First-principles data

compound; case; functional; remark; ¹⁷O quadrupole coupling C_Q (eQV_zz/h) [MHz]
amorphous-phase InGaZnO₄; "O atom (bonded to 1 In, 1 Ga and 1 Zn; 2.80 Å from the defect) at an O vacancy (charge +2; the missing O was bonded to 1 In and 3 Zn; nearest metals Zn at 2.2 Å, In at 2.2 Å, Zn at 2.4 Å, Zn at 2.5 Å and Zn at 3.3 Å)"; LAK on r2SCAN geometries; "such values missed their lab check; a learned potential made the glass"; 5.57